According to G0W0@r²SCAN + r²SCAN+rVV10 relaxation energies, the C interstitial in cristobalite-like GeSe2 (I-42d) (remark: a lower state may be missing; a charge may not be stable; not converged with the cell's size; not checked against measurements) has an ε(+/0) − Ev of 0.55 eV and an ε(-/2-) − Ev of 2.37 eV.
According to HSE06, Ta substituting for Si in Si2ON2 (Cmc2_1) (remark: this charge state isn't settled) has a distance between Ta and its nearest neighbor O in the -4 charge state of 1.96 angstrom and an off-center displacement of Ta (charge state -4) of 0.77 angstrom.